Calculations on ZnSiO3 in Amm2 with vdW-DF-cx (remark: doubtful) yield a m_h* (harmonic average over directions) of 1.721 m_0.

With DFT-PBEsol, we obtain for AlInSe2SrTe2 in Pnc2, No. 30 a m_h* (harmonic average over directions) of 0.737 m_0, a G_Hill of 15.27 GPa, a Hill Young's modulus E_H of 38.52 GPa, a highest zone-center phonon frequency of the computed cell of 353.0 cm⁻¹, an E_mix (ref. SrInAlTe4 and SrInAlSe4, both P4/nbm) of 17.53 meV atom⁻¹ and a Hill-averaged Poisson ratio of 0.261.

Calculations on Br6CsInSr in P312, No. 149 with vdW-DF3-opt2 (remark: doubtful) yield a m_h* (harmonic average over directions) of 5.418 m_0.

Calculations on Na2PdF3Br in Amm2 with DFT-r2SCAN (remark: doubtful) yield a m_h* (harmonic average over directions) of 0.985 m_0.

With DFT-PBEsol, we obtain for BiCs2PSr2 in P4mm, No. 99 a m_h* (harmonic average over directions) of 0.753 m_0, a G_Hill of 7.98 GPa, a Hill Young's modulus E_H of 20.66 GPa, an elastic stiffness c11 of 33.52 GPa and an elastic stiffness c12 of 5.39 GPa.

Calculations on In2AlGaSbAs3 in Cm with DFT-r2SCAN (remark: doubtful: the gap is so narrow that the bands may be inverted) yield a m_h* (harmonic average over directions) of 0.063 m_0.

Calculations on CsO8RbS2Sr in R3m, No. 160 with DFT (LDA) (remark: doubtful) yield a m_h* (harmonic average over directions) of 5.804 m_0.

With AM05, we obtain for Be2Cd2STe3 in P3m1, No. 156 a m_h* (harmonic average over directions) of 0.267 m_0.

With TASK, we obtain for HgBiOTe in C2 a m_h* (harmonic average over directions) of 0.555 m_0.

With TASK, we obtain for half-Heusler CoSnV a m_h* (harmonic average over directions) of 1.408 m_0.

Calculations on Au3NbS3Te in R3m, No. 160 with DFT-PBEsol yield a m_h* (harmonic average over directions) of 0.435 m_0, a G_Hill of 21.09 GPa, a Hill Young's modulus E_H of 53.71 GPa, an elastic stiffness c11 of 71.33 GPa, an elastic stiffness c12 of 25.55 GPa and an elastic stiffness c13 of 28.48 GPa.

With DFT-r2SCAN, we obtain for CaSiP2O8 in C2/m (remark: doubtful) a m_h* (harmonic average over directions) of 1.739 m_0.